{"formula": "MoPt2Se2S3Te", "sg": "P1, triclinic", "xc": "r²SCAN+rVV10", "average distance between S and its 3 nearest neighbours [Å]": 2.427}